Within a mean-field microkinetic model on rev-vdW-DF2 (worse than guessing on published processes), Ir thermal ALD on Ir(111) with Ir(CH2CHCH2)3 as the precursor and HCOOH as the co-reactant (doses: 10 Pa for 2 s then 100 Pa for 10 s, with 5 s purges) (remark: this model missed its lab check; the precursor already loosens a ligand as it lands; the model has no sink for the precursor's carbon, so any that stays limits growth; no growth of Ir, with solid C favoured; that may be false, as this functional puts deposition too far uphill) is found to have a net Ir growth per cycle at 200 °C of 0.064 atoms/nm².